Compound	Space group	Functional	Remark	Result	measured
BaMo₂O₅(SeO₃)₂	Cmc2₁, no. 36	r²SCAN	-	clamped-ion dielectric permittivity ε(∞) 3.73; ionic dielectric constant 10.3; n 1.93; birefringence 0.195; sub-bandgap reflectance 0.101; electronic part of the polarisability (αel) 28.2 Å³ per formula unit	-
K₄IrO₄	C2/m, no. 12	r²SCAN and HSE06	-	clamped-ion dielectric permittivity ε(∞) 3.10; ionic dielectric constant 4.11; n 1.76; birefringence 0.264; sub-bandgap reflectance 0.076; electronic part of the polarisability (αel) 16.7 Å³ per formula unit	-
CaBe₂P₂	P3̄m1, no. 164	HSE	-	clamped-ion dielectric permittivity ε(∞) 8.21; n 2.87; birefringence 0.079; sub-bandgap reflectance 0.233; electronic part of the polarisability (αel) 13.5 Å³ per formula unit	-
trithallium phosphate	P6₃, no. 173	r²SCAN	-	clamped-ion dielectric permittivity ε(∞) 4.26; ionic dielectric constant 8.67; n 2.06; birefringence 0.056; sub-bandgap reflectance 0.121; electronic part of the polarisability (αel) 19.9 Å³ per formula unit	-
CoSb₂O₃Br₂	P1̄, no. 2	HSE	-	clamped-ion dielectric permittivity ε(∞) 4.46; n 2.11; birefringence 0.246; sub-bandgap reflectance 0.128; electronic part of the polarisability (αel) 20.7 Å³ per formula unit	-
RuAsP	Pmn21	r²SCAN	-	clamped-ion dielectric permittivity ε(∞) 18.7; ionic dielectric constant 11.4; n 4.32; birefringence 0.542; sub-bandgap reflectance 0.390; electronic part of the polarisability (αel) 9.61 Å³ per formula unit	-
Mg4MnS5	C2/m	r²SCAN and HSE06	-	clamped-ion dielectric permittivity ε(∞) 5.30; ionic dielectric constant 11.0; n 2.30; birefringence 0.005; sub-bandgap reflectance 0.156; electronic part of the polarisability (αel) 24.8 Å³ per formula unit	-
Lu₂Co(SO₄)₂(TeO₃)₂	P1̄, no. 2	r²SCAN+U and HSE06	-	clamped-ion dielectric permittivity ε(∞) 3.07; ionic dielectric constant 5.13; n 1.75; birefringence 0.115; sub-bandgap reflectance 0.075; electronic part of the polarisability (αel) 29.0 Å³ per formula unit	-
CaBi₂Se₄	R3̄m, no. 166	HSE	-	clamped-ion dielectric permittivity ε(∞) 10.1; n 3.19; birefringence 0.574; sub-bandgap reflectance 0.273; electronic part of the polarisability (αel) 35.6 Å³ per formula unit	-
BaLa₂Te₄	Cmcm, no. 63	r²SCAN and r²SCAN+rVV10	has imaginary modes	clamped-ion dielectric permittivity ε(∞) 7.14; n 2.67; birefringence 0.046; sub-bandgap reflectance 0.207; electronic part of the polarisability (αel) 44.2 Å³ per formula unit; frequency of the highest polar LO mode 176 cm⁻¹	-
K₃PdHS₂O₆Cl₂	Cmc2₁, no. 36	r²SCAN	has imaginary modes	clamped-ion dielectric permittivity ε(∞) 2.70; n 1.64; birefringence 0.125; sub-bandgap reflectance 0.059; electronic part of the polarisability (αel) 23.9 Å³ per formula unit; frequency of the highest polar LO mode 1577 cm⁻¹	-
lanthanum orthoborate	Pnma, no. 62	r²SCAN	-	clamped-ion dielectric permittivity ε(∞) 3.59; ionic dielectric constant 10.5; n 1.89; birefringence 0.099; sub-bandgap reflectance 0.095; electronic part of the polarisability (αel) 6.85 Å³ per formula unit	refractive index 1.882 (at 589 nm, greatest principal value)
SrV2O(PO4)2	Pnma	r²SCAN+U and HSE06	-	clamped-ion dielectric permittivity ε(∞) 3.17; ionic dielectric constant 6.14; n 1.78; birefringence 0.050; sub-bandgap reflectance 0.079; electronic part of the polarisability (αel) 17.6 Å³ per formula unit	-
Sc2V2O7	Fd-3m	r²SCAN+U and HSE06	has imaginary modes	clamped-ion dielectric permittivity ε(∞) 5.81; n 2.41; birefringence 0.000; sub-bandgap reflectance 0.171; electronic part of the polarisability (αel) 16.7 Å³ per formula unit; frequency of the highest polar LO mode 793 cm⁻¹	-
RuP₃O₉	P2₁/c, no. 14	HSE	-	clamped-ion dielectric permittivity ε(∞) 2.55; n 1.60; birefringence 0.053; sub-bandgap reflectance 0.053; electronic part of the polarisability (αel) 15.9 Å³ per formula unit	-
SrLa₂Te₄	Cmcm, no. 63	r²SCAN and r²SCAN+rVV10	has imaginary modes	clamped-ion dielectric permittivity ε(∞) 7.20; n 2.68; birefringence 0.050; sub-bandgap reflectance 0.209; electronic part of the polarisability (αel) 42.9 Å³ per formula unit; frequency of the highest polar LO mode 173 cm⁻¹	-